Computed values

Within PBEsol on rescaled r²SCAN geometries, interstitial N in RuO2 (P42/mnm) (N takes a site of O and pushes that atom out, under 1 bar each of NH3 and H2, if no compound forms) (remark: not checked against measurements; run without spin, though r2SCAN would give the crystal moments) is found to have a log10 of the nitrogen solubility (atoms per host atom) at 100 °C of -59.4, a log10 of the nitrogen solubility (atoms per host atom) at 400 °C of -32.1 and a log10 of the nitrogen solubility (atoms per host atom) at 800 °C of -19.3.